Computed values

crystal; theory; remark; result
R3m BaTiO3(11-20) on Pnma ThS2(011); r2SCAN+rVV10; -; "work of separation 1.45 J/m²; shortest distance across 2.14 Å; interface dipole -1.32 eV"
Pm-3m SmRh(100) on Pbam Bi2Al4O9(001); r2SCAN+rVV10; this method failed a lab check: work of separation; work of separation 3.76 J/m²
P42/mnm NiF2(100) on Fm-3m GeTe(100); r2SCAN+rVV10; -; "work of separation 0.31 J/m²; shortest distance across 3.18 Å; interface dipole 0.77 eV"
SrF2(110) (fluorite type) with a Pt(111) overlayer; r2SCAN+rVV10; this method failed a lab check: a work of adhesion's change between two substrates; "work of separation 0.54 J/m²; work of adhesion (at most twice the metal's surface energy) 0.54 J/m²; contact angle 138 degrees"
Ti5Al2C3(0001)/MgSiN2(010) interface; r2SCAN+rVV10; this method failed a lab check: work of separation; work of separation 3.16 J/m²
ZnSiAs2(110)/GaP(110) interface; r2SCAN+rVV10; -; "work of separation 1.92 J/m²; shortest distance across 2.28 Å; interface dipole -0.05 eV"
hexagonal C(0001)/HfS2(0001) interface; r2SCAN+rVV10; this method failed a lab check: work of separation; work of separation 0.35 J/m²
Bi2GeTe4(0001)/GaP(110) interface; r2SCAN+rVV10; -; "work of separation 0.29 J/m²; shortest distance across 3.19 Å; interface dipole -0.33 eV"
CoSi2(110) (fluorite type) with an Au(111) overlayer; r2SCAN+rVV10; -; "work of separation 2.65 J/m²; work of adhesion (at most twice the metal's surface energy) 2.45 J/m²; contact angle 0 degrees; spacing 2.12 Å"
Fm-3m ThP(100) on P63/mcm Zr5Si3(10-10); r2SCAN+rVV10; -; "work of separation 2.61 J/m²; shortest distance across 2.64 Å; contact potential -0.76 eV"
P4/mmm FePt(001) on Fm-3m SnF3(100); r2SCAN+rVV10; this method failed a lab check: work of separation; work of separation 1.96 J/m²
Cmcm Pd3Te2(010) on I4/mmm TiAl3(001); r2SCAN+rVV10; -; "work of separation 3.35 J/m²; shortest distance across 2.48 Å; contact potential 0.47 eV"
Ni(100)/ZrSi2(010) interface; r2SCAN+rVV10; -; "work of separation 5.11 J/m²; shortest distance across 2.17 Å; contact potential -0.37 eV"
TaTe2(20-1)/fcc Co(110) interface; r2SCAN+rVV10; -; "work of separation 1.41 J/m²; shortest distance across 2.44 Å; contact potential 0.20 eV"
GdVO4(100)/Cd2GeAs4(100) interface; r2SCAN+rVV10; -; "work of separation 0.60 J/m²; shortest distance across 2.45 Å; interface dipole -0.03 eV"
GeO2(0001) (quartz structure) with a Bi(0001) overlayer; r2SCAN+rVV10; this method failed a lab check: a work of adhesion's change between two substrates; "work of separation 0.25 J/m²; work of adhesion (at most twice the metal's surface energy) 0.25 J/m²"